Relaxed structures from a DFT study of the recoil ejection of Cu from the surface of initially bare Cu(111), then modified (added Cl: 13.7 per nm²)

They can include metastable forms, forms that only their symmetry keeps from distorting, and reference structures, such as a clean host or a free molecule. Many lattices were held, and may come from another functional. Learned potentials proposed many of the starting structures, and made any amorphous part.

A slab (9 Cl and 60 Cu atoms), relaxed in r2SCAN with the first 24 atoms held:
69
Lattice="8.7209 0 0 -4.3605 7.5525 0 0 0 26.8" pbc="T T F"
Cu 2.907 0 2
Cu 7.267 0 2
Cu 0.727 1.259 2
Cu 5.087 1.259 2
Cu -1.454 2.518 2
Cu 2.907 2.518 2
Cu 0.727 3.776 2
Cu 5.087 3.776 2
Cu -1.454 5.035 2
Cu 2.907 5.035 2
Cu -3.634 6.294 2
Cu 0.727 6.294 2
Cu 1.454 0 4.055
Cu 5.814 0 4.055
Cu -0.727 1.259 4.055
Cu 3.634 1.259 4.055
Cu 1.453 2.518 4.055
Cu 5.814 2.518 4.055
Cu -0.727 3.776 4.055
Cu 3.634 3.776 4.055
Cu -2.907 5.035 4.055
Cu 1.453 5.035 4.055
Cu -0.727 6.294 4.055
Cu 3.634 6.294 4.055
Cu 2.18 1.256 6.13
Cu 6.542 1.254 6.129
Cu 0.001 2.505 6.132
Cu 4.356 2.514 6.134
Cu 2.181 3.774 6.116
Cu 6.539 3.768 6.127
Cu -0.003 5.031 6.132
Cu 4.354 5.033 6.148
Cu -2.181 6.293 6.147
Cu 2.181 6.289 6.13
Cu -0.006 7.547 6.104
Cu 4.359 7.547 6.128
Cu 0.722 1.244 8.238
Cu 5.069 1.238 8.156
Cu 2.906 2.522 8.221
Cu 7.286 2.467 8.184
Cu 0.731 3.767 8.175
Cu 5.074 3.765 8.199
Cu -1.455 5.026 8.186
Cu 0.711 6.281 8.186
Cu 5.084 6.286 8.211
Cu -1.46 7.548 8.241
Cu 2.915 7.545 8.231
Cu 2.903 5.026 8.255
Cl 6.603 3.559 10.133
Cu 3.64 1.251 10.244
Cu 1.478 2.532 10.217
Cu 1.447 5.011 10.239
Cu -0.808 6.304 10.247
Cu 1.412 7.528 10.166
Cu 1.426 0.004 10.291
Cu 3.665 3.835 10.311
Cu 3.628 6.303 10.291
Cu 7.945 1.329 10.387
Cl 5.236 6.016 11.838
Cl 0.114 5.351 12.034
Cl 3.961 2.505 12.103
Cl 6.614 0.361 12.194
Cl 0.636 2.027 12.218
Cu 5.546 1.711 13.842
Cu 0.09 3.615 13.928
Cl 6.688 3.489 14.393
Cl 2.02 4.207 14.818
Cu 0.932 6.024 14.787
Cl 4.245 0.299 14.944
